gaseous MoO2Et⁻ (singlet, rearranged, anion of: ethyldioxomolybdenum) was studied in ωB97X-D3(BJ), where its shortest Mo–O distance equals 1.719 Å and its shortest Mo–C distance equals 2.140 Å.
Within ωB97X-D3(BJ), gaseous MoO2(OEt)⁺ (singlet, cation of: ethoxodioxomolybdenum) is found to have a min. Mo-O distance (centre to ligand) of 1.649 Å, a longest center-to-ligand Mo–O distance of 1.781 Å, a smallest angle subtended at molybdenum by two bonded oxygen atoms of 106 ° and a widest angle at molybdenum between two Mo–O bonds of 110 °.
gaseous MoO(acac)2 (name: bis(acetylacetonato)oxomolybdenum) was studied in ωB97X-D3(BJ), where its min. Mo-O distance (centre to ligand) equals 1.649 Å, its longest center-to-ligand Mo–O distance equals 2.084 Å, its smallest angle subtended at molybdenum by two bonded oxygen atoms equals 80 ° and its widest angle at molybdenum between two Mo–O bonds equals 138 °.
gaseous MoO2(OH)⁻ (singlet, anion of: hydroxodioxomolybdenum) was studied in ωB97X-D3(BJ), where its min. Mo-O distance (centre to ligand) equals 1.714 Å, its longest center-to-ligand Mo–O distance equals 1.936 Å, its smallest angle subtended at molybdenum by two bonded oxygen atoms equals 117 ° and its widest angle at molybdenum between two Mo–O bonds equals 122 °.
Within ωB97X-D3(BJ), gaseous MoO2Cl(OMe)⁻ (doublet, anion of: chloro(methoxo)dioxomolybdenum) is found to have a min. Mo-O distance (centre to ligand) of 1.709 Å, a longest center-to-ligand Mo–O distance of 1.948 Å, a Mo–Cl distance of 2.376 Å, a minimum Cl-Mo-O angle of 94 °, a widest Cl–Mo–O angle of 112 ° and a smallest angle subtended at molybdenum by two bonded oxygen atoms of 110 °.